First-principles data

rSCAN predicts that SrZrO2Te (P4mm) has an electron band mass of 0.42 m_e.

optB88-vdW gives CsIrSe2 (P63/mmc) an electron band mass of 0.34 m_e.

r2SCAN gives SrAl2Ge2O8 (P-3) an electron band mass of 0.44 m_e.

HISS gives Be2CdPbSe4 (I-4) an electron band mass of 0.52 m_e.

r²SCAN+D4 gives Cs4RbCuO2Te (P4/mmm) an electron band mass of 0.52 m_e.

MVS gives rubidium cyanamide (C2/m) an electron band mass of 0.62 m_e.

r²SCAN+D4 predicts that RbMg4Sb3 (P4/mmm) has an electron band mass of 0.37 m_e.

PBEsol predicts that K3RbAg2Sb2 (Pm) has an electron band mass of 0.35 m_e.

r2SCAN gives MgAg2SiTe4 (I-4) an electron band mass of 0.15 m_e.

PBEsol predicts that Y2BiSbTe6 (Pm) (remark: doubtful) has an electron band mass of 1.03 m_e.

TASK gives LaScCu2O2Te2 (P4mm) an electron band mass of 0.98 m_e.

SCAN predicts that LaBiSc2O6 (Imm2) has an electron band mass of 0.73 m_e.

PBEsol predicts that BeZn3Te3S (Cm) has an electron band mass of 0.17 m_e.

vdW-DF2 predicts that Ba2HFI2 (P-4m2) (remark: doubtful) has an electron band mass of 0.59 m_e.

r2SCAN gives MgCd3S2Se2 (R3m) an electron band mass of 0.15 m_e.

TASK predicts that Zn4Se3Te (Cm) has an electron band mass of 0.17 m_e.

r2SCAN predicts that Ba2RhTaO6 (Fm-3m) (remark: doubtful) has an electron band mass of 0.44 m_e.

PBEsol predicts that strontium trisulfide (P-421m) has an electron band mass of 0.54 m_e.

AM05 gives CsKRb2Mg4Bi4 (I4mm) an electron band mass of 0.06 m_e.

r2SCAN predicts that NaAg2Cl3 (Immm) has an electron band mass of 0.37 m_e.

HSE06 gives Ga3Al4As7 (I-4m2) an electron band mass of 0.12 m_e.

PBEsol gives Y2InAlN4 (P3m1) an electron band mass of 0.17 m_e.

r2SCAN predicts that CsZnInBr6 (P312) has an electron band mass of 0.67 m_e.

MS1 gives Ga3AlSb2P2 (Cmm2) (remark: doubtful) an electron band mass of 0.17 m_e.